{"compound": "orthorhombic PtPd2Ga", "space_group": "Fmmm", "method": "r2SCAN meta-GGA", "mass density [g/cm³]": 13.32, "nearest-neighbor distance averaged over all atoms [Å]": 2.563, "unit-cell parameter a [Å]": 7.452, "b-axis lattice constant [Å]": 7.734, "lattice constant c [Å]": 8.266, "mean distance d_avg of the 12 nearest atoms from the Ga site [Å]": 2.779}
{"compound": "tetragonal PbPr2Sc2O7", "space_group": "I4/mmm", "method": "DFT (PBEsol)", "mass density [g/cm³]": 6.957, "nearest-neighbor distance averaged over all atoms [Å]": 2.141, "unit-cell parameter a [Å]": 4.009, "lattice constant c [Å]": 20.52, "mean distance d_avg of the 12 nearest atoms from the Pb site [Å]": 2.986}
{"compound": "orthorhombic CsMg3CdSb3", "space_group": "Pmm2", "method": "r2SCAN meta-GGA", "mass density [g/cm³]": 4.380, "nearest-neighbor distance averaged over all atoms [Å]": 3.009, "unit-cell parameter a [Å]": 4.719, "b-axis lattice constant [Å]": 4.746, "lattice constant c [Å]": 11.57, "d_avg (Sb site to first-shell neighbours) [Å]": 2.915}
{"compound": "triclinic BaSrCaPbSe4", "space_group": "P1", "method": "HSE06 hybrid DFT", "mass density [g/cm³]": 5.319, "nearest-neighbor distance averaged over all atoms [Å]": 3.079, "unit-cell parameter a [Å]": 8.852, "b-axis lattice constant [Å]": 8.868, "lattice constant c [Å]": 11.70}
{"compound": "hexagonal Ti3Sn", "experiment": "density 6 g/cm³, a = 5.92, c = 4.76 Å (D0_19)", "method": "DFT (PBEsol)", "mass density [g/cm³]": 6.274, "nearest-neighbor distance averaged over all atoms [Å]": 2.883, "unit-cell parameter a [Å]": 5.839, "lattice constant c [Å]": 4.703, "mean distance d_avg of the 12 nearest atoms from the Ti site [Å]": 2.904}
{"compound": "tetragonal Hf2Zr6ON", "space_group": "P4/mmm", "system": "P4/mmm configuration, 33% heteroatomic pairs", "method": "r2SCAN meta-GGA", "mass density [g/cm³]": 8.276, "nearest-neighbor distance averaged over all atoms [Å]": 2.446}
{"compound": "trigonal Ge5SnS5Se", "space_group": "P3m1", "system": "biaxially strained by -3% in the (10-10) plane", "method": "DFT (PBEsol)", "remark": "doubtful: the cells may differ in a second way, such as a distortion that only some of them made, so their differences needn't come from the stated change", "mass density [g/cm³]": 4.979, "nearest-neighbor distance averaged over all atoms [Å]": 2.553, "shortest center-to-vertex distance in the Sn coordination polyhedron [Å]": 2.715, "first-shell Sn bond distance (max.) [Å]": 2.871, "strain perpendicular to the (10-10) plane [%]": 4.452}
{"compound": "monoclinic C6H6INO", "space_group": "P21", "method": "rVV10", "mass density [g/cm³]": 2.298, "nearest-neighbor distance averaged over all atoms [Å]": 1.204, "b-axis lattice constant [Å]": 9.007, "lattice constant c [Å]": 9.221, "cell angle beta (conventional cell) [degrees]": 90.00, "d_avg (I site to first-shell neighbours) [Å]": 2.124}